formula	symmetry	case	theory	result
phenacite-type Ge₃N₄	-	-	LDA	computed largest energy gap near the Fermi level 2.381 eV; computed energy gap between occupied and unoccupied states 2.381 eV
Ti₈PdNi₃	P4/mmm	neutral Va_Ni center (site 2 of 2), 48-atom supercell	r2SCAN	density of states N(E) averaged over approximately EF ± 0.4 eV 0.828 states/eV per atom